P diffusion along the coincidence interface of Rh(111) with Al-terminated α-Al2O3(0001) (matched at 3:1 surface cells, rotated by 30°, Al2O3 strained by -2.2% and -2.2%) was studied in RPBE (remark: the same calculation in r2SCAN missed its lab check; an idealized interface; the cell's two interfaces act on each other across the thin layer), where its energy of the substitutional P above the most stable state of P there equals 0.00 eV, its energy of the pair of substitutional P and a vacancy on Rh sites above the most stable state of P there equals 0.53 eV and its energy of the P interstitial or interstitialcy above the most stable state of P there equals 0.94 eV.